DFT results

compound  system  theory  remark  Mo Bader charge (ground state) [e]  final-state partial charge on Mo from Bader analysis, including the charge of the core hole [e]  initial-state Mo 3d5/2 CLS range over like atoms (max − min) [eV]
bare (110)-oriented molybdenum surface  surface Mo atom (bonded to H and 10 Mo; level with the adsorbate-free surface's top heavy atom; one of 2 alike) beside the adsorbed product of the step NMe2* → MeN=CH2* + H* (earlier: NMe2 is adsorbed alone), coverage 0.89 per nm²  r²SCAN on r²SCAN+rVV10 geometries  the product may have lower forms  0.12  -0.33  0.06